Calculations on the band of the antisymmetric Si-H stretch of SiH3 bonded to Si (one mode per cell) at the reacting site before the step SiH3* → SiH* + H2(g) (at two bonded surface atoms (Si-SiH3 and Si-H)) on otherwise H-covered Si(110) (1.3 nm² cell) with r2SCAN+rVV10 (remark: not checked against measurements; this method's intensities are noisy on Si and Ge, and weak ones by twofold or more) yield an infrared intensity (per cell, field normal to the surface) of 0.0 km/mol.

Calculations on the band of the bend of CH bonded to two C and Hf (mixed with the rock of CH3 bonded to N; the 2nd highest in wavenumber of 5 such; 2 modes per cell) at the reacting site before the step O-Hf(C5H5)(NMe2)2* → O-HfH(C5H5)(NMe2)* + MeN=CH2 (earlier: HfCp(NMe2)3 binds at O-H and loses NMe2 as HNMe2) on α-cristobalite SiO$_{2}$(101) with a single-silanol density of 4.9 nm⁻² (A$_{cell}$ = 1.6 nm²) with rev-vdW-DF2 (remark: not checked against measurements) yield an infrared intensity (per cell, field normal to the surface) of 0.8 km/mol.